| compound | symmetry | case | functional | remark | hole effective mass m<sub>h</sub>* harmonically averaged over directions [m_e] |
|---|---|---|---|---|---|
| Ag<sub>2</sub>MgSiO<sub>4</sub> | I-4 | external pressure of 6 GPa | HSE06 | doubtful | 2.188 |